Calculated properties

According to r²SCAN+rVV10, monoclinic ordered W$_{0.5}$Mo$_{0.5}$Te$_{1.25}$S$_{0.25}$Se$_{0.5}$ [Cm, monoclinic] (+1.2% biaxial strain in the (100) plane) has an average volume per atom of 23.9 Å3/atom.

At the DFT (PBEsol) level, tetragonal rubidium tetrachloroplatinate [P4/mmm, tetragonal] (+3% uniaxial strain along [110]) (remark: doubtful) shows an average volume per atom of 32.4 Å3/atom.

According to DFT (PBEsol), orthorhombic TaTi$_2$RuO$_8$ [Pmmm, orthorhombic] has a DOS within ~0.4 eV of E$_F$ of 0.407 states/eV per atom, a spin polarization ratio near the Fermi energy of -32.88 % and a maximum site-projected spin moment of 0.896 Bohr magnetons.

According to DFT (PBEsol), YScAuGa [F-43m] has a DOS within ~0.2 eV of E$_F$ of 0.783 states/eV per atom and a ⟨v$_F$⟩ of 3.342 10⁵ m/s.

According to optB88-vdW, tetragonal TiRuIrAl [P4mm, tetragonal] has a theoretical bandgap of 0.00 eV.

At the AM05 level, B2 MgAu shows a formation enthalpy of -0.59 eV/atom.

According to DFT (PBEsol), orthorhombic Pb$_3$Si$_5$ [C222, orthorhombic] has an average volume per atom of 21.4 Å3/atom.

At the DFT-LDA level, monoclinic PtPdSe$_4$ [P2/m, monoclinic] shows a DOS within ~0.2 eV of E$_F$ of 0.368 states/eV per atom.

At the RPBE+D3 level, simple cubic bismuth shows a bulk elastic modulus of 50 GPa. Measurements on Bi (I, R-3m) find a bulk modulus of 31.5 GPa.

According to DFT (PBEsol), tetragonal WNb$_3$ [P4/mmm, tetragonal] (on the lattice of WMo3) has a DOS within ~0.2 eV of E$_F$ of 0.919 states/eV per atom, a ⟨v$_F$⟩ of 6.357 10⁵ m/s, an isotropic shear modulus μ (Hill approximation) of 64.33 GPa, a VRH Young's modulus of 180.2 GPa, an elastic stiffness coefficient c$_{11}$ of 383.0 GPa and an elastic stiffness coefficient c$_{12}$ of 284.6 GPa.

According to PET-OMat-S (machine-learned potential), ilmenite-type ZnSnO3 [R-3] has a lowest zone-centre optic mode frequency (negative when imaginary) of 104.6 cm-1.

At the PET-MAD-S 1.6 (machine-learned potential) level, NbMoAs4 [Cm] shows an isotropic shear modulus μ (Hill approximation) of 79.75 GPa, a VRH Young's modulus of 195.7 GPa, a Voigt-Reuss-Hill Poisson ratio ν$_{VRH}$ of 0.227, a polycrystalline longitudinal elastic wave velocity v$_l$ of 5.450 km/s, a polycrystalline shear wave velocity of 3.240 km/s and a θ$_D$ from the mean sound velocity of 409.1 K.

At the PBE+D3 level, InGaAsSb [Pmn21] (remark: doubtful: it includes the strain energy of another functional's geometry) shows a formation enthalpy of -0.19 eV/atom.

According to r2SCAN meta-GGA, SnGe2Si5 [P3m1] (+0.8% biaxial strain in the (0001) plane) has a length of lattice vector a of 3.997 Å, a length of lattice vector c of 13.08 Å, a density of 3.710 g/cm^3, a mean nearest-neighbour distance of 2.413 Å, a shortest Ge nearest-neighbour distance of 2.436 Å and a first-shell Ge bond distance (max.) of 2.542 Å.

At the r2SCAN meta-GGA level, gamma-lithium phosphate (remark: doubtful) shows a hole effective mass m$_h$* harmonically averaged over directions of 3.915 m_e.

At the bond-order (force field) level, Cd2SeTe [R3m] (+1.2% biaxial strain in the (0001) plane) shows an E(ε) − E(0) of 2.381 meV/atom and a half-trace of the in-plane stress tensor (compression negative) of 0.995 GPa.